ZrCl in P-3m1 was studied in r2SCAN+rVV10, where its calculated band gap equals 0.00 eV. Within HSE, Ag1 Au1 Cs4 Sb2 in #12 is found to have a calculated band gap of 1.67 eV. Al3 La1 O6 in #15 was studied in GW (G₀W₀@r2SCAN), where its calculated band gap equals 6.88 eV. Within r2SCAN+rVV10, Ba2Y2Bi2S in I4/mmm is found to have a calculated band gap of 0.00 eV. Within HSE, In1 Mg2 N4 Nb1 in #31 is found to have a calculated band gap of 3.70 eV. Within HSE, Rb2Li2PdO4 in C2/m is found to have a calculated band gap of 2.41 eV. Ag2 Ba1 F8 Zr1 in #10 was studied in HSE, where its calculated band gap equals 4.42 eV. Li4CrVTe2O12 in P1 was studied in HSE, where its calculated band gap equals 1.83 eV.